Crystal, Case, Functional, Remark, Result
a-HfO2 (6.7 OH/nm²), "tetrakis(tert-butoxo)hafnium adsorbed on a full inhibitor layer of butylphosphonic acid (bound by BuPO3H2 + OH* → PC4H10O3* + H2O; 3.3 per nm²), less one molecule per cell,, 1.19 nm² cell", r2SCAN+rVV10, not checked against measurements; crowded by its periodic images; one patch of a glass that a learned potential made, molecular adsorption energy (negative if bound) -1.27 eV
GaN (gallium nitride), "F-vacancy pair (F_N–v_Ga), charge 0, spin 1/2, about C1 symmetry, nucleus: Ga with 4 N at 1.92 to 1.96 Å, 1.92 Å from the atom with the most spin", hybrid DFT (HSE06), the isotropic part lacks core polarization, isotropic ⁶⁹Ga hyperfine coupling a -99.7 MHz; axial ⁶⁹Ga hyperfine coupling b (A∥ = a + 2b) 0.95 MHz